At the LC-ωPBE level, K2Sn4SeS7 in P1 shows a computed band gap of 7.50 eV. At the r2SCAN level, TiVCrMn(110) in P4mm (d_slab = 10.2 Å) (remark: doubtful: the cells may be in different spin or electronic states, so their differences needn't come from the stated change) shows a surface energy of 2.94 J/m². According to HSE06, the (110) surface of Nb5V in C2/m (9.2 Å film) has a computed band gap of 0.00 eV. According to r²SCAN+D3(BJ)-ATM, C incorporated on the N sublattice (CN) (4-fold site) in β-NaN3 (1 out of 39) has a net spin moment of the cell of 1 μB and a largest spin moment on one atom of 0.277 μB. At the HSE06 level, the (110) surface of Nb4Mo3Cr in P4/mmm (9.0 Å film) shows a computed band gap of 0.00 eV. According to r²SCAN0, NaAgZn2In2S6 in Pm has a computed band gap of 2.67 eV. At the optPBE-vdW level, Ca3Ga2Ge4 in C2/m shows a density of states within about 0.2 eV of the Fermi level of 0.148 states/eV per atom. At the r²SCAN+SOC level, the (001) surface of Ta3Mo in Pmma (9.2 Å film) shows a density of states within about 0.2 eV of the Fermi level of 1.050 states/eV per atom. According to PBEsol, Cs2GeBr4ClI in I4mm has a transverse speed of sound in a polycrystal of 1.178 km/s and an elastic Debye temperature of 119.8 K. At the HSE06 level, a neutral Te-on-Se antisite (site 1 of 2) in Zn6S3Se2Te in Cm (36-atom cell) shows a computed widest gap near the Fermi level of 2.018 eV and a computed gap between filled and empty levels of 2.018 eV. At the PBEsol level, Ta incorporated on the vanadium sublattice (Ta_V) (site 1 of 3) in V6MoRu in P4/mmm (1 out of 24) shows a density of states within about 0.4 eV of the Fermi level of 1.005 states/eV per atom. According to PBEsol, Zr3V2C5 in R-3m (remark: doubtful: the cell's symmetry or starting geometry may have kept it from a lower structure) has a density of states within about 0.4 eV of the Fermi level of 0.387 states/eV per atom.